DFT results

| Compound | System | Theory | Remark | Zn 2p3/2 XPS shift due to final-state effects, measured from the substrate's own peak [eV] |
|---|---|---|---|---|
| hydroxylated (0001) surface of wurtzite ZnO with 5.6 bridging OH groups per nm² | surface Zn atom (bonded to 3 O, and to F of the adsorbate; 1.4 Å below the adsorbate-free surface's top heavy atom) beside intact adsorbed MoF6, surface concentration Γ = 0.92 nm⁻² | r²SCAN ΔSCF on r²SCAN+rVV10 geometries | its lab check passed, but had no case like this; the slab has an unscreened polarization field; partly dissociated, with a bond stretched by over 18%; a bond of the surface opens | 0.35 |